DFT results

Compound & Functional & Remark & Result \\
\hline
Co/Ru(0001) (single adatom, 1.5% biaxial compression) & r2SCAN+rVV10 & - & shortest distance to an Ru atom at the most stable adsorption site 2.43 angstrom; Δz from the clean surface's topmost atom, at the most stable binding site 1.86 angstrom; Bader charge q in the most favorable site 0.24 e; absolute Hirshfeld spin moment of the adatom at its most stable site 2.16 μ_B; ΔE$_{hcp}$-fcc -0.103 eV \\
lone W adatom on the Ru-alloyed Ta(110) surface, with Ru in 25% of top-layer sites & r2SCAN+rVV10 & the added element's arrangement is assumed & shortest distance to an Ru atom at the most stable adsorption site 2.37 angstrom; Δz from the clean surface's topmost atom, at the most stable binding site 1.32 angstrom; Bader charge q in the most favorable site -0.47 e; absolute Hirshfeld spin moment of the adatom at its most stable site 0.00 μ_B \\